Computed values

orthorhombic W2MoSi6 (tungsten molybdenum silicide) (space group #69)
functional: DFT (PBE)
remark: without LO-TO splitting
ω_max(Γ): 432 cm-1

tetragonal Ga3AsSb2 (space group #119), neutral vacant Ga site (Va_{Ga}) (next to 4 Sb), 30-atom supercell
functional: r2SCAN meta-GGA
average outward breathing displacement of the defect's nearest neighbours: -0.349 Å
max. displacement of host atoms: 0.362 Å